Calculated properties

When (Sr, Zr) co-substituted perovskite BaTiO3 (2 Sr on Ba sites and 2 Zr on Ti sites per 8 formula units) (single SQS, zero stress, space group Cm, pseudocubic a ≤ b ≤ c) is calculated with GGA-PBEsol (remark: not checked against measurements; the cell is polar, so this may be a frozen ferroelectric's response; includes local shifts around the defects), the ionic polarization from formal charges is 23.2 μC/cm².
We ran DFT-LDA on perovskite CaTiO3 with 2 Na for Ca and 2 Ta for Ti in 8 formula units (one quasi-random cell, stress-free, space group P1, pseudocubic axes a ≤ b ≤ c) (remark: not checked against measurements; the perovskite cell's tilts and polarity may come from its cation order; the cell is polar, so this may be a frozen ferroelectric's response; includes local shifts around the defects) and found that its ionic polarization from formal charges is 13.4 μC/cm².
When an anatase cell of 16 TiO2 units with 1 In and 1 V occupying Ti positions (lowest-energy configuration found, zero stress, space group P1, axes of the ideal anatase cell with a ≤ b) is calculated with r2SCAN+rVV10 (remark: not checked against measurements; the cell is polar, so this may be a frozen ferroelectric's response; includes local shifts around the defects), the ionic polarization from formal charges is 5.5 μC/cm².
When a (111)-oriented SrTiO3/BaZrO3 perovskite superlattice (alternating layers 2 and 2 cation planes thick, no external stress, P1 structure, pseudocubic setting with a ≤ b ≤ c) is calculated with DFT-LDA (remark: not checked against measurements; functionals disagree on how polar it is; the cell is polar, so this may be a frozen ferroelectric's response; omits the quantum motion that keeps real SrTiO3 non-polar), the ionic polarization from formal charges is 1.6 μC/cm².
We ran r2SCAN+rVV10 on rutile TiO2 codoped with 2 Ga_Ti and 1 Mo_Ti per 16 f.u. (lowest-energy arrangement identified, zero stress, space group Cm (No. 8), axes of the ideal rutile cell with a ≤ b) (remark: not checked against measurements; functionals disagree on whether it's polar; the cell is polar, so this may be a frozen ferroelectric's response; undoped rutile TiO2 comes out much too soft; includes local shifts around the defects) and found that its ionic polarization from formal charges is 5.7 μC/cm².
When defective BaTiO3 in the perovskite structure with 1 Ba vacancy and 1 Ti-site W per 8 f.u. (lowest-energy configuration found, zero stress, space group R3m, pseudocubic axes with a ≤ b ≤ c) is calculated with DFT-LDA (remark: not checked against measurements; the cell is polar, so this may be a frozen ferroelectric's response; includes local shifts around the defects), the ionic polarization from formal charges is 15.4 μC/cm².
We ran r2SCAN+rVV10 on anatase TiO2 co-doped with 1 In substituting for Ti and 1 interstitial H per 16 formula units (lowest-energy configuration found, zero stress, space group Pm, axes of the ideal anatase cell with a ≤ b) (remark: not checked against measurements; the cell is polar, so this may be a frozen ferroelectric's response; includes local shifts around the defects) and found that its ionic polarization from formal charges is 1.9 μC/cm².
We ran DFT-LDA on an anatase cell of 16 TiO2 units with 1 Ga and 1 V occupying Ti positions (lowest-energy configuration found, zero stress, space group P1, axes of the ideal anatase cell with a ≤ b) (remark: not checked against measurements; the cell is polar, so this may be a frozen ferroelectric's response; includes local shifts around the defects) and found that its ionic polarization from formal charges is 3.9 μC/cm².
When rock-salt BaO with 4 Ca for Ba in 16 formula units (one quasi-random cell, stress-free, space group P1, pseudocubic axes a ≤ b ≤ c) is calculated with r2SCAN+rVV10 (remark: not checked against measurements; the cell is polar, so this may be a frozen ferroelectric's response; includes local shifts around the defects), the ionic polarization from formal charges is 9.0 μC/cm².
When a perovskite SrHfO3 supercell of 8 formula units with 1 Sr replaced by Bi and another 1 by Na (lowest-energy configuration found, zero stress, space group P1, pseudocubic axes with a ≤ b ≤ c) is calculated with GGA-PBEsol (remark: not checked against measurements; functionals give different space groups; the cell is polar, so this may be a frozen ferroelectric's response; includes local shifts around the defects), the ionic polarization from formal charges is 6.9 μC/cm².
We ran r2SCAN+rVV10 on perovskite SrZrO3 with 1 Y for Zr and 1 F for O in 8 formula units (lowest arrangement found, stress-free, space group P1, pseudocubic axes a ≤ b ≤ c) (remark: not checked against measurements; the cell is polar, so this may be a frozen ferroelectric's response; includes local shifts around the defects) and found that its ionic polarization from formal charges is 1.4 μC/cm².
We ran DFT-LDA on rutile TiO2 with 1 Mg for Ti and 1 O vacancy in 8 formula units (lowest arrangement found, (101) film clamped to the lattice of RuO2, space group P1, the ideal rutile cell's axes) (remark: not checked against measurements; for one orientation of the dopants; the film keeps a shear from its dopants' order; undoped rutile TiO2 comes out much too soft; includes local shifts around the defects) and found that its ionic polarization from formal charges is 15.0 μC/cm².
We ran DFT-LDA on an anatase cell of 16 TiO2 units with 1 Er and 1 Ta occupying Ti positions (lowest-energy configuration found, zero stress, space group P1, axes of the ideal anatase cell with a ≤ b) (remark: not checked against measurements; the cell is polar, so this may be a frozen ferroelectric's response; includes local shifts around the defects) and found that its ionic polarization from formal charges is 1.6 μC/cm².
When the RP-type layered perovskite Sr5Zr4O13 (Cmc2_1, fully optimized at zero pressure, axes referred to the Ruddlesden-Popper aristotype, a ≤ b) is calculated with GGA-PBEsol (remark: not checked against measurements; the cell is polar, so this may be a frozen ferroelectric's response), the ionic polarization from formal charges is 3.8 μC/cm².